Q: What does r²SCAN+Gutzwiller give for La3Co2Ga3 intermetallic [Cmcm]?
A: The mass enhancement by the Gutzwiller approximation is 1.16 and the root-mean-square local moment along one axis by the Gutzwiller approximation, on the most magnetic site is 1.42 μB.

Q: What does r²SCAN+Gutzwiller give for Ti4CoBi2 [I4/mcm]?
A: The mass enhancement by the Gutzwiller approximation is 1.12 and the root-mean-square local moment along one axis by the Gutzwiller approximation, on the most magnetic site is 1.55 μB.

Task: estimate the r²SCAN+Gutzwiller result for CsCl-type PdAl.
Answer: mass enhancement by the Gutzwiller approximation 1.00, electronic heat capacity coefficient γ by the Gutzwiller approximation, per formula unit 1.1 mJ/(mol K²) and root-mean-square local moment along one axis by the Gutzwiller approximation, on the most magnetic site 0.57 μB